compound	symmetry	case	method	remark	result
trigonal Ti₆SiC₂F₆	P3̄1m, #162	-	hybrid DFT (HSE06)	-	theoretical lowest direct bandgap 0.381 eV
tetragonal SrLi₂O₂	I4₁/amd, #141	-	revPBE0	-	theoretical Eg 5.44 eV
trigonal Cu₂SnP₂	P3̄m1, #164	-	PET-MAD-S 1.6 (machine-learned potential)	-	Hill shear modulus 38.63 GPa; VRH Young's modulus 101.4 GPa; elastic stiffness coefficient c11 126.5 GPa; elastic stiffness coefficient c12 69.09 GPa; elastic stiffness coefficient c13 66.01 GPa; elastic stiffness coefficient c33 160.8 GPa
monoclinic HfAsO₄F	C2/m, #12	-	hybrid DFT (HSE06)	-	average volume per atom 12.8 Å³/atom
triclinic ordered Pd₅Se₀.₅S₃.₅	P1, #1	+2% [010] uniaxial strain	hybrid DFT (HSE06)	-	theoretical Eg 0.00 eV
cubic CuSnSb	F4̄3m, #216	-	DFT-PBEsol	-	heat of formation 0.03 eV/atom
LaSc3As4Se4	Pm	+2.25% biaxial strain in the (010) plane	hybrid DFT (HSE06)	-	lattice parameter a 7.231 angstrom; b 3.722 angstrom; length of lattice vector c 9.674 angstrom; volumetric mass density 5.673 g/cm3; mean distance to the closest neighbouring atom 2.722 angstrom; minimum first-shell coordination distance d_min of Se 2.762 angstrom
monoclinic VOF₂	C2/c, #15	-	hybrid DFT (HSE06)	-	largest on-site spin moment 1.047 μB
hexagonal ScTiPbN	P6̄m2, #187	-	DFT (r2SCAN)	-	D(E) averaged from about 0.4 eV below to about 0.4 eV above EF 0.539 states/eV per atom; energy difference ΔE with respect to the P3̄m1 arrangement having 0% dissimilar-atom pairs 15.94 meV per atom
tetragonal Nb₂Ag	I4/mmm, #139	-	DFT (r2SCAN)	-	volumetric mass density 9.198 g/cm3; mean distance to the closest neighbouring atom 2.772 angstrom; lattice parameter a 2.772 angstrom; length of lattice vector c 13.80 angstrom; ⟨dNN⟩ (Nb site, 12-fold coordination) 2.940 angstrom
tetragonal AlB₄N₅	I4̄, #82	+1.5% [001] uniaxial strain	PET-MAD-S 1.6 (machine-learned potential)	-	average volume per atom 6.7 Å³/atom
monoclinic TiTaNb₂W₄	C2/m, #12	-	PET-OMat-S (machine-learned potential)	without LO-TO splitting	highest-frequency Γ mode without LO–TO splitting 267 1/cm
orthorhombic C₁₀H₄F₂O₂Se	Pnma, #62	-	PBEsol+D3(BJ)	-	theoretical lowest direct bandgap 3.297 eV
cubic SmIr₃B	Pm3̄m, #221	(001) plane strained biaxially by +0.75%	DFT-PBEsol	-	theoretical Eg 0.00 eV
monoclinic ordered Si₀.₇₅Ge₀.₂₅C	Cm, #8	Cm configuration, 42% heteroatomic pairs	WC	doubtful: it includes the strain energy of another functional's geometry	heat of formation -0.09 eV/atom
tetragonal FePb₄	P4/mcc, #124	-	HSE03	-	net magnetic moment μ 0.55 μ_B/atom